Simulation summary

the aqueous conversion of [Ti(H2NSO3)(OH)3(H2O)2] (distorted octahedral, singlet, ligand bound by 1 amide N) to [Ti(H2NSO3)(OH)3(H2O)2] (octahedral, singlet, ligand bound by 1 sulfuryl O), ligand, in any protonation state: sulfamate / r2SCAN-D4/SMD//B3LYP-D4 with no outer waters (remark: not checked against measurements) / ΔG°(25 °C) -9.9 kJ mol⁻¹